DFT results

At the r2SCAN+rVV10 level, a single Al adatom on Mo(110) under 1.5% of biaxial tension shows a nearest-neighbour distance to Mo at the saddle point for the most facile hop of 2.54 Å, a transition-state height above the clean surface's topmost atom, for the lowest-barrier hop of 2.00 Å, a Bader charge at the transition state for the most favourable hop of 0.56 e and a magnitude of the adatom's Hirshfeld spin moment at the transition state of the lowest-barrier hop of 0.00 Bohr magnetons.
According to rev-vdW-DF2, a single Nb adatom on bare β-Mo2N(001) (remark: the adatom is metastable, as it's lower once it enters or rearranges the surface) has a closest Mo separation at the energetically most favourable adsorption site of 2.58 Å, a vertical distance above the outermost atom of the clean surface, at the minimum-energy site of 1.23 Å, a Bader charge q in the most favorable site of 0.30 e and an abs(μ_spin) on the adatom (Hirshfeld, lowest site) of 0.00 Bohr magnetons.